Q: What does PBE0-D3(BJ) on r2SCAN+rVV10 geometries give for the reaction P=O + NH3 → P(NH2)-OH of one molecule with one P=O bond in B/P co-doped amorphous silica (3 B and 2 P per 14 Si, Si₂₈B₆P₄O₇₅ supercell) (at one 1.46 Å bond picked for a low product, with the attacked P bonded to 4 O, and the double bond's O to 1 P) (remark: barely checked against measurements; the glass is a bond-switching model; probably about 0.2 eV too low, to judge by coupled cluster on molecules)?
A: The energy of the transition state with respect to the separated reactants (free molecule and glass) is 1.99 eV.

Q: What does PBE0-D3(BJ) on r2SCAN+rVV10 geometries give for the reaction Si-O + CH3OH → Si-OCH3 + H-O of one molecule with one Si-O bond in amorphous SiO2 (lowest found in a search over such bonds) (remark: barely checked against measurements; a learned potential made the glass; probably about 0.2 eV too low, to judge by coupled cluster on molecules)?
A: The energy of the transition state with respect to the separated reactants (free molecule and glass) is 0.24 eV.

Q: What does rev-vdW-DF2//r2SCAN+rVV10 give for the reaction GaMe3 → GaMe2* + Me* (GaMe3 = trimethylgallium) at a full inhibitor layer of aniline (bound by aniline → C6H6N* + ½ H2; 2.6 per nm²), less one molecule per cell, on bare Mo(110) (1.54 nm² cell) (remark: not checked against measurements; from a constrained structure, not a true saddle)?
A: The TS energy relative to separated reactants is -1.69 eV.

Task: estimate the rev-vdW-DF2//r2SCAN+rVV10 result for the reaction [C2H3O2]* + MoO2Cl2 → Cl* + [C2H3O2]MoO2Cl* at a full inhibitor layer of acetic acid (bound by AcOH → C2H3O2* + ½ H2; 6.7 per nm²) on Cu (111), bare (supercell area of 1.48 nm²) (remark: not checked against measurements; from a constrained structure, not a true saddle; the top may be a constrained point on the way into the layer).
Answer: TS energy relative to separated reactants 0.28 eV

Task: estimate the r2SCAN on r2SCAN+rVV10 geometries result for the reaction Zr-O + H2 → Zr-H + H-O of one molecule with one Zr-O bond in amorphous phase of ZrO₂ (local geometry of one site selected for a low transition state: Zr–O 2.01 Å, Zr–O–Zr 150°, 7 O nearest neighbours at the attacked Zr, 2 Zr at the leaving O) (remark: barely checked against measurements; a learned potential made the glass; other bonds change too; probably about 0.2 eV too low, to judge by coupled cluster on molecules; the search is unsure in glasses with a metal; the attacked bond doesn't fully break).
Answer: energy of the transition state with respect to the separated reactants (free molecule and glass) 1.01 eV and E_act with respect to the molecule's most favorable state next to the bond 0.61 eV

Task: estimate the r2SCAN+rVV10 result for the reaction O-H* + Ru(tmm)(CO)3 → O-Ru(CO)3(tmm·H)* (Ru(tmm)(CO)3 = tricarbonyl(trimethylenemethane)ruthenium) at a full inhibitor layer of bis(dimethylamino)dimethylsilane (bound by SiMe2(NMe2)2 + H* → SiC4H12N* + C2H7N; 1.4 per nm²), less one molecule per cell, on Cu₂O(100) with 5.6 bridging OH/nm² (model of native copper oxide) (supercell area of 1.43 nm²) (remark: not checked against measurements).
Answer: TS energy relative to separated reactants 0.00 eV, activation barrier relative to the adsorbed state 0.78 eV, ΔE_TS, inhibited minus uninhibited surface, each at its best site -0.19 eV and reaction energy to the adsorbed products, relative to the separated reactants -0.52 eV

Q: What does ωB97M-V//r2SCAN+rVV10 give for the reaction O-[C4H12NSi]* + HfCl4 → O-HfCl3* + [C4H12NSi]Cl* at a full inhibitor layer of (dimethylamino)trimethylsilane (bound by SiMe3(NMe2) → SiC4H12N* + CH3*; 0.9 per nm²) on Al₂O₃ (amorphous, bare surface) (supercell area of 1.11 nm²) (remark: not checked against measurements; from a constrained structure, not a true saddle; one patch of a glass that a learned potential made)?
A: The TS energy relative to separated reactants is -0.29 eV and the activation barrier relative to the adsorbed state is 2.47 eV.

Q: What does ωB97M-V//r2SCAN+rVV10 give for the reaction N-H* + MoO2Cl2 → N-MoO2Cl* + HCl at a full inhibitor layer of 1,2,4-triazole (bound by triazole + NH2* → C2H2N3* + NH3; 3.4 per nm²) on amorphous Si3N4 with 4.3 NH2 and 4.3 NH per nm² (1.16 nm² cell) (remark: not checked against measurements; its edge-sharing tetrahedra may be unusually reactive; one patch of a glass that a learned potential made; the slab has a lower form)?
A: The TS energy relative to separated reactants is 0.50 eV and the activation barrier relative to the adsorbed state is 1.81 eV.